First-principles data

Task: estimate the HSE06 hybrid DFT result for InAl₂P₂Bi (I4̄m2).
Answer: calculated minimum direct band gap 1.099 eV

Task: estimate the HSE06 hybrid DFT result for Cu2SnS3 (Imm2) (remark: doubtful).
Answer: calculated minimum direct band gap 0.598 eV

Task: estimate the r2SCAN meta-GGA result for NaAg₃ZrSe₄ (P4̄3m).
Answer: calculated minimum direct band gap 2.016 eV

Q: What does TASK give for Mg4GeSe5 (I4/m) (+1% biaxial strain in the (001) plane)?
A: The calculated minimum direct band gap is 1.721 eV.